Calculated properties

Formula & Symmetry & System & Method & Remark & Result \\
\hline
bare molybdenum (110) substrate & - & band of the symmetric C-H stretch of CH2 bonded to C and Ru (mixed with the antisymmetric C-H stretch of CH3 bonded to C; 2 modes per cell) at the reacting site after the step Ru(dmbd)(CO)3 → Ru(dmbd)(CO)2* + CO* (dmbd = 2,3-dimethylbutadiene), 1.1 nm² cell & PBEsol & not checked against measurements; the product may have lower forms & IR intensity per cell from the dynamic dipole normal to the surface 3.6 km/mol \\
amorphous indium-zinc oxide (1:2 In:Zn) & - & O atom (neighbours Zn at 1.94 Å (which has 4 O), Zn at 1.97 Å (4 O), Zn at 2.00 Å (4 O), In at 2.19 Å (4 O); 3.15 Å from the defect) at an O vacancy (charge 0; the missing O was bonded to 1 In and 3 Zn; nearest metals Zn at 1.6 Å, In at 1.6 Å, Zn at 2.2 Å, Zn at 2.8 Å and In at 3.3 Å), 1 eV broadening, energy scale calibrated to ZnO's measured peak & r2SCAN with half a core hole & not checked against measurements; a learned potential made the glass; it may ionize in a larger cell & σ$_{peak}$ (O K-edge absorption, 1st of 3 peaks) 1.01 Mb; O K-edge XAS peak cross-section (peak 2 of 3) 0.89 Mb; maximum cross-section of the 3rd of 3 peaks in the O K-edge absorption spectrum 1.05 Mb \\
surface reaction WF$_6$* → WF$_5$* + F* on silicon-terminated tetragonal WSi$_2$(112) precovered with 4.8 CH$_3$/nm² & - & 1.24 nm² cell & r2SCAN+rVV10//rev-vdW-DF2 & the same calculation in rev-vdW-DF2 missed its lab check on clean surfaces' barriers; the layer rearranges into a higher form than its reference, and a lower one may exist; DFT didn't follow the whole path; it binds differently on the clean surface; the clean surface's value is doubtful & ΔE$_{TS}$ relative to the clean surface (gas-phase reference for both) 2.73 eV \\
Si-O bond cleavage of Si(OH)F$_2$-OH by aqueous HF together with H$_3$PO$_4$ & - & 3 further explicit waters, etchant at 1 mol/L, its parts already together, associative path & ωB97M-V/SMD//B3LYP-D4 & this method missed its lab check & in vacuo electronic energy contribution to the free energy of activation at 25 °C 2.1 kJ/mol; implicit solvation term in ΔG‡ (25 °C) -38.1 kJ/mol; ΔZPE term of the free-energy barrier ΔG‡ at 25 °C 13.4 kJ/mol; thermal enthalpy contribution to ΔG‡ at 25 °C -2.6 kJ/mol; −TΔS contribution to ΔG‡ at 25 °C 57.8 kJ/mol \\
unsupported orthorhombic TiO$_2$(100) film (α-PbO$_2$ type, Pbcn, 6 cation layers) & - & indexed on a 4.5 × 5.5 × 4.9 Å cell, with 1 H2O taken up on each face per 27 Å² cell & LDA on r2SCAN+rVV10 geometries & the same calculation in r2SCAN+rVV10 missed its lab check & surface energy σ (mean of both faces, relative to the crystal and free H2O at 0 K) 0.47 J/m2; energy of adsorption on the initially bare film, per H$_2$O (negative when energetically favoured) -1.738 eV \\
Si(110):H (1 H per top Si) & - & etch step (*Si)(*SiH)Si(OH)2 + H2O(g) + NH3(g) → (*Si)Si(OH)3 + *SiH2 + NH3(g) (H2O breaking the Si-Si chain bond, with NH3 as the proton's relay; once the site has reacted with 1 H2O), 1.25 nm² cell & rev-vdW-DF2//r2SCAN+rVV10 & not checked against measurements; other bonds change too & ΔE$_{rxn}$ with reactants and products at infinite separation -0.21 eV; ΔE (separated reactants → adsorbed products) -0.34 eV; E$_{des}$ of the gaseous product 0.13 eV \\
lone Mo adatom at a square-microfaceted A step on Au(111) & - & - & transition-state theory on PBEsol with r2SCAN+rVV10's prefactor & the same calculation in r2SCAN+rVV10 missed its lab check on barriers; the adatom is metastable, as it's lower once it enters or rearranges the surface; only a scale, as the barrier is under 3 kT & single-path rate of terrace migration by hopping at 250 °C 1.3e+11 s⁻¹; single-path rate of terrace migration by hopping at 400 °C 2.2e+11 s⁻¹ \\
RhCl on O-precovered Rh(211) (15.0 O/nm²) & - & 1.07 nm² cell & rev-vdW-DF2 & the surface itself rearranges; the layer rearranges into a higher form than its reference, and a lower one may exist; the search may have missed a lower arrangement of the layer & q$_{Bader}$(ads) 0.66 e; ΔΦ (after minus before adsorption) 0.03 eV; upper end of the adsorbate's harmonic vibrational spectrum 333 cm^-1 \\
fluorinated monoclinic HfO2(-111), with 18.3 F per nm² & - & C atom (bonded to 2 F and C; one of 2 alike) of intact adsorbed hexafluorobutadiene, coverage 0.76 per nm² & r2SCAN ΔSCF on r2SCAN+rVV10 geometries & its lab check passed, but had no case like this; the surface is metastable, as it has a lower form & C 1s binding energy (referenced to the vacuum level of the adsorbate-free surface, calibrated to one measured line) 295.63 eV \\
V_O near the orthorhombic HfO$_2$(100)/amorphous SiO$_2$ interface & - & 5.9 Å into the amorphous SiO2 from interface 2, at a site bonded to 2 Si & HSE06 & one site in one model & total spin magnetic moment (q = +1) 1 Bohr magnetons; smallest Si-Si interatomic distance across the vacant site (charge state +1) 2.94 Å; maximum on-site spin moment from Hirshfeld partitioning, on Si, charge state +1 0.33 Bohr magnetons \\
a single C adatom on Ru(10-10) & - & - & RPBE & not checked against measurements; the program warned about an electronic state; the slab's magnetism may be an artefact & energy change on adsorbing an isolated atom on the surface (negative if bound) -6.941 eV \\
As-site-doped BAs (F-43m) with 5.7×10²⁰ C atoms per cm³ (1.56% of that sublattice) & - & periodic array of neutral dopants, at the undoped r2SCAN lattice & r2SCAN & not checked against measurements & mean lattice strain Δa/a on cell relaxation -0.316 %; (Δa/a)/N$_{dopant}$ -5.54 Å³; calculated bandgap variation arising from impurity-induced lattice strain alone -0.010 eV \\
α-cristobalite SiO2(101) with 4.9 single silanols per nm² & - & etch step (*O)SiF(CH3)2 + HF(g) + NH3(g) → *OH + NH3(g) + SiF2(CH3)2(g) (HF breaking the last Si-O back bond, with NH3 as the proton's relay), 1.63 nm² cell & RPBE//r2SCAN+rVV10 & not checked against measurements; a proton is already shared or passed in the adsorbed state & pre-reaction coadsorption energy of the two molecules (negative values indicate binding) -0.97 eV \\
beta-Ga2O3 & C2/m & C on O's site next to Ge on Ga's site, charge 0, spin 1/2, on the Ga site with 4 O at a mean 1.84 Å and the O site with 3 Ga at a mean 1.87 Å, about C1 symmetry, nucleus: O with 1 Ge at 1.79 Å and 2 Ga at 1.98 to 2.03 Å, 2.97 Å from the atom with the most spin & HSE06 & - & smallest-magnitude principal value of the ¹⁷O hyperfine tensor -4.65 MHz; oxygen-17 hyperfine interaction tensor eigenvalue with the middle absolute value -4.86 MHz; ¹⁷O HFC principal value A$_{ii}$ (greatest in magnitude) -14.7 MHz; core correction A$_{1c}$ to the ¹⁷O Fermi-contact hyperfine coupling 2.39 MHz \\
hydrolytic cleavage of the Si-C bond in aqueous Si(OH)$_3$-CH$_3$ (a cluster representing a low-k OSG dielectric) & - & no further explicit waters, etchant at 1 mol/L, an alternative to the lowest path found, dissociative path & LC-ωPBE-D3(BJ)/SMD//B3LYP-D4 & this method missed its lab check & overall free-energy barrier ΔG‡ (25 °C, largest climb from the reactants or any earlier minimum) 227.5 kJ/mol \\
monoclinic ZrO2 & P21/c & C on O's site next to Sc on Zr's site, charge 0, spin 1/2, on the O site with 3 Zr at a mean 2.09 Å, about C1 symmetry, nucleus: O with 3 Zr at 2.15 to 2.25 Å and 1 Sc at 2.21 Å, 2.66 Å from the atom with the most spin & HSE06 & this charge is never the stable one & isotropic ¹⁷O HFCC -20.9 MHz; anisotropic ¹⁷O hyperfine coupling constant b (A∥ = a + 2b) -6.24 MHz; ¹⁷O NQCC 0.82 MHz; EFG asymmetry parameter η 0.63; Voronoi atomic spin population ρ 0.043 electrons; s-projected spin magnetization within the atom's PAW sphere 0.003 electrons \\
Al(CH$_3$CH(CH$_2$)CH$_3$)2(C5H5)_ads → Al(CH$_3$CH(CH$_2$)CH$_3$)2_ads + C5H5_ads on the Al-terminated RuAl (100) surface & - & - & optB88-vdW//rev-vdW-DF2 & the same calculation in rev-vdW-DF2 missed its lab check; an adsorbate's ring lies on the surface, and has nearly left its metal; no saddle, and the path may rise further & top of the proposed energy profile, referenced to the adsorbed reactant 0.08 eV \\
CF$_4$ on pristine TiN(111) with an outermost Ti layer & - & coverage 1.08 per nm², intact & r2SCAN+rVV10 & this method missed its lab check; the slab's magnetism is unchecked; the slab's magnetism is probably much exaggerated & adsorbate binding energy E$_b$ (more negative = stronger binding) -0.16 eV \\
C-type Y$_2$O$_3$ & - & copper on the yttrium site (Cu$_{Y}$), charge -1, spin 1/2, on the Y site with 6 O at a mean 2.28 Å, about C1 symmetry, nucleus: Y with 6 O at 2.24 to 2.37 Å, 4.06 Å from the atom with the most spin & HSE06 & - & Voronoi atomic spin population ρ 0.003 electrons; net p-electron spin within the atom's projector augmented-wave sphere 0.001 electrons; d contribution to the site's PAW-sphere spin magnetisation 0.003 electrons \\
Y on Ni's site in amorphous Ni55W45 & - & mean over sites & PBEsol on r2SCAN geometries & not checked against measurements; a learned potential made the glass & substitutional formation energy referenced to bulk Y and bulk Ni 1.87 eV \\
MoSi$_2$ & I4/mmm, No. 139 & iron on the molybdenum site (Fe$_{Mo}$) & r2SCAN & - & net Bader charge of iron 0.08 e; atomic magnetic moment of iron 1.83 Bohr magnetons; nearest Fe–Si separation 2.56 Å; nearest Fe–Mo separation 3.21 Å \\
bare Pd(111) slab & - & surface Pd atom (bonded to 9 Pd, and to C of the adsorbate; 0.1 Å above the adsorbate-free surface's top heavy atom) beside intact adsorbed hexafluoroacetylacetone (enol), coverage 0.95 per nm² & r2SCAN on r2SCAN+rVV10 geometries & - & Bader charge on Pd in the ground state 0.06 e; Pd Bader charge (core-hole state, incl. hole charge) 0.24 e \\
alpha-Al$_2$O$_3$ & - & interstitial tungsten atom (W$_{i}$), net spin 0 μB at charge 0 and 1 μB at charge -1 & r2SCAN & a lower electronic state was found; one charge is never the lowest (negative U); one vibration describes it poorly; such values missed their lab check & dimensionless Huang–Rhys coupling constant S for the defect relaxing in charge state 0 from its charge -1 geometry 65; energy of the effective phonon mode at charge 0, 1D configuration coordinate for the 0/-1 transition 42 meV; energy of the effective phonon mode at charge -1, 1D configuration coordinate for the 0/-1 transition 52 meV; FWHM at 0 K of the luminescence from hole capture by a centre of charge -1 0.52 eV \\
amorphous InGaZnO4 of low density (5.53 g/cm³) & - & In atom (with a share of the trapped electrons; neighbours O at 2.11, 2.17, 2.21 and 2.54 Å; nearest metal Zn at 2.73 Å; 1.75 Å from the defect) at an O vacancy with one H 3.2 Å away (charge -1; as H on metal; the missing O was bonded to 3 In and 1 Ga; the metals nearest to the vacant site are Zn at 1.4 Å, In at 1.8 Å, In at 2.3 Å, Ga at 3.0 Å and Ga at 3.5 Å) & HSE06 ΔSCF on r2SCAN geometries & not checked against measurements; a learned potential made the glass; metals trap two of the electrons, and in HSE06 such forms are almost never as stable as charge +1; includes a lasting rearrangement of the glass; without the cell's charged background, about 0.2 eV higher per unit of positive charge & XPS chemical shift ΔE$_b$ of the In 3d level relative to its mean in the defect-free film -0.23 eV \\